Within r2SCAN+rVV10, a free-standing Hf0.5Zr0.5O2 slab (parent phase: tetragonal P42/nmc, orientation: (112), cation layers: 8) (indexed on a 3.6 × 3.6 × 5.2 Å cell, Hf and Zr in alternate planes, at -1.5% biaxial strain, bare) (remark: this method missed its lab check) is found to have an expansion (+) or contraction (−) of the 7–8 cation layer spacing relative to bulk (numbering starts at the face with the higher vacuum level) of -14.1 %.

Within r2SCAN+rVV10, an unsupported 16-cation-layer ZrO2 (-101) slab cleaved from the monoclinic P21/c phase (bare) (remark: this method missed its lab check) is found to have a percent change in the distance between cation planes 7 and 8 with respect to the bulk (counting inward from each surface and averaging the two) of 0.0 % and a percent change in the distance between cation planes 8 and 9 with respect to the bulk (counting inward from each surface and averaging the two) of 0.0 %.

a polar o-phase (Pca21) HfO2 (101) film with 8 layers of metal ions and vacuum on both sides (polar axis c, with 1 × (F⁻ added on the positive face and H⁺ added on the negative face) per 36 Å² cell) was studied in r2SCAN+rVV10 (remark: not checked against measurements), where its bulk-referenced out-of-plane strain between cation planes 7 and 8 (labeled from the face with positive bound polarization charge) equals -10.9 %.